| compound | symmetry | system | method | remark | result |
|---|---|---|---|---|---|
| L12 FeNi<sub>3</sub> | - | (111) slab, 4.0-Å-thick slab | PBEsol | doubtful | average DOS within approximately ±0.2 eV of the Fermi level 1.151 states/eV per atom; spin polarization around the Fermi energy -69.49 % |
| B1 hafnium(III) nitride | - | (001) slab, 15.9-Å-thick slab | PBEsol | - | average DOS within approximately ±0.2 eV of the Fermi level 0.324 states/eV per atom |
| tetragonal Ru<sub>2</sub>ZnGe | P4/mmm | (110) slab, 8.4-Å-thick slab | r2SCAN | - | average DOS within approximately ±0.2 eV of the Fermi level 1.179 states/eV per atom |
| cubic IrCoAl<sub>2</sub> | Fm-3m | (110) slab, 4.1-Å-thick slab | PBEsol | - | average DOS within approximately ±0.2 eV of the Fermi level 1.191 states/eV per atom |
| tetragonal copper monoxide | P4<sub>2</sub>/mmc | - | PBEsol | - | average DOS within approximately ±0.2 eV of the Fermi level 0.559 states/eV per atom; average electron speed at the Fermi level 2.971 10⁵ m/s |
| hcp titanium | - | (11-20) slab, 4.3-Å-thick slab | PBE | - | average DOS within approximately ±0.2 eV of the Fermi level 1.850 states/eV per atom |
| hcp elemental cadmium | P6<sub>3</sub>/mmc | - | SCAN | - | average DOS within approximately ±0.2 eV of the Fermi level 0.233 states/eV per atom |
| Ti2NbCN2 | Immm | (001) surface, 18.3 Å film | PBEsol | - | average DOS within approximately ±0.2 eV of the Fermi level 0.418 states/eV per atom |
| monoclinic Co<sub>2</sub>AsSb | Cm | (010) slab, 16.4-Å-thick slab | PBEsol | - | average DOS within approximately ±0.2 eV of the Fermi level 0.733 states/eV per atom |
| tetragonal PdCu<sub>3</sub>As<sub>2</sub> | P-4m2 | - | LDA | - | average DOS within approximately ±0.2 eV of the Fermi level 0.343 states/eV per atom |
| hexagonal titanium(III) phosphide | P6<sub>3</sub>/mmc | (11-20) slab, 5.2-Å-thick slab | LDA | - | average DOS within approximately ±0.2 eV of the Fermi level 0.613 states/eV per atom |
| tetragonal YNbPd | I4mm | (110) slab, 4.6-Å-thick slab | PBEsol | - | average DOS within approximately ±0.2 eV of the Fermi level 1.125 states/eV per atom |